Computed values

pyrochlore Ca2Ta2O7 (110)/monoclinic InTaO4 (110) stack / r2SCAN+rVV10 / work of separation per unit area 1.33 J m⁻² / shortest interfacial contact distance 1.99 Å / interface dipole potential -0.599 eV
Pmn21 Cu2ZnSiS4(010) on Pnnm InS(010) / r2SCAN+rVV10 / work of separation per unit area 0.338 J m⁻² / shortest interfacial contact distance 2.25 Å / interface dipole potential -0.725 eV
rock-salt TbTe (100)/cubic PbTiO3 (100) stack / r2SCAN+rVV10 (remark: this method failed a lab check: work of separation) / work of separation per unit area 2.52 J m⁻²
hexagonal LaCu2 (10-11)/orthorhombic AlInN2 (010) [wurtzite (10-10)] stack / r2SCAN+rVV10 (remark: this method failed a lab check: work of separation) / work of separation per unit area 2.84 J m⁻²
cubic GaSb (110)/tetragonal LaCuOSe (100) stack / r2SCAN+rVV10 / work of separation per unit area 0.509 J m⁻² / shortest interfacial contact distance 2.61 Å / interface dipole potential 0.913 eV
fcc Ag (100)/cubic PbSe (100) stack / r2SCAN+rVV10 (remark: this method failed a lab check: work of separation) / work of separation per unit area 0.986 J m⁻²
Pnma Cs2S(001) on Fm-3m BaO(100) / r2SCAN+rVV10 / work of separation per unit area 0.301 J m⁻² / shortest interfacial contact distance 3.20 Å / interface dipole potential -0.496 eV
Fm-3m TiN(100) on P-3m1 Ba3MgNb2O9(01-11) / r2SCAN+rVV10 (remark: this method failed a lab check: work of separation) / work of separation per unit area 2.92 J m⁻²
cubic NaCl (100)/tetragonal SnO2 (100) stack, fit 2 / r2SCAN+rVV10 / work of separation per unit area 0.356 J m⁻² / shortest interfacial contact distance 2.30 Å / interface dipole potential -1.17 eV
hexagonal Zn (0001)/orthorhombic Ag3AsS4 (010) stack / r2SCAN+rVV10 (remark: this method failed a lab check: work of separation) / work of separation per unit area 0.729 J m⁻²
orthorhombic Fe3C (010)/fcc Cu (111) stack / r2SCAN+rVV10 / work of separation per unit area 3.78 J m⁻² / shortest interfacial contact distance 2.41 Å / work function difference (Fe3C minus Cu) -0.676 eV
rock-salt MgO (100)/rhombohedral CuGaO2 (01-12) stack / r2SCAN+rVV10 / work of separation per unit area 1.59 J m⁻² / shortest interfacial contact distance 1.98 Å / interface dipole potential -1.71 eV
Im-3m Nb(110) on I4/mmm Li2CN2(101) / r2SCAN+rVV10 (remark: this method failed a lab check: work of separation) / work of separation per unit area 0.636 J m⁻²
P4/nmm LaSF(101) on P63/m LaBr3(10-11), fit 2 / r2SCAN+rVV10 / work of separation per unit area 0.748 J m⁻² / shortest interfacial contact distance 2.54 Å / interface dipole potential -0.435 eV
hexagonal ScB2 (10-11)/orthorhombic Rb2ZnCl4 (010) stack / r2SCAN+rVV10 (remark: this method failed a lab check: work of separation) / work of separation per unit area 0.678 J m⁻²
Imm2 Cu2GeTe3(101) on Imm2 Cu2SnTe3(101) / r2SCAN+rVV10 / work of separation per unit area 0.764 J m⁻² / shortest interfacial contact distance 2.33 Å / work function difference (Cu2GeTe3 minus Cu2SnTe3) 0.269 eV
I4/mmm TiGa3(001) on Fm-3m Al(100) / r2SCAN+rVV10 / work of separation per unit area 2.93 J m⁻² / shortest interfacial contact distance 2.59 Å / work function difference (TiGa3 minus Al) -0.0645 eV
F-43m DyNiSb(110) on Pnma GeSe(001) / r2SCAN+rVV10 / work of separation per unit area 1.33 J m⁻² / shortest interfacial contact distance 2.30 Å / interface dipole potential -1.11 eV
Fm-3m Pt(100) on Cmmm BiTi8O7(010) / r2SCAN+rVV10 / work of separation per unit area 3.99 J m⁻² / shortest interfacial contact distance 2.39 Å / work function difference (Pt minus BiTi8O7) 2.65 eV
cubic Li2S (110)/tetragonal CuGaSe2 (103) stack, fit 4 / r2SCAN+rVV10 / work of separation per unit area 0.516 J m⁻² / shortest interfacial contact distance 2.19 Å / interface dipole potential -1.17 eV
hexagonal Mg (0001)/cubic LaRh2 (111) stack / r2SCAN+rVV10 / work of separation per unit area 1.95 J m⁻² / shortest interfacial contact distance 2.71 Å / work function difference (Mg minus LaRh2) 0.800 eV
Pnnm CuSe2(010) on P6/mmm HfB2(10-11) / r2SCAN+rVV10 / work of separation per unit area 2.27 J m⁻² / shortest interfacial contact distance 2.02 Å / work function difference (CuSe2 minus HfB2) 0.877 eV
orthorhombic SiS2 (110)/cubic SrO (100) stack / r2SCAN+rVV10 / work of separation per unit area 0.232 J m⁻² / shortest interfacial contact distance 2.94 Å / interface dipole potential 0.192 eV
cubic AlAs (110)/rhombohedral CdCN2 (11-20) stack / r2SCAN+rVV10 / work of separation per unit area 1.37 J m⁻² / shortest interfacial contact distance 1.91 Å / interface dipole potential 1.46 eV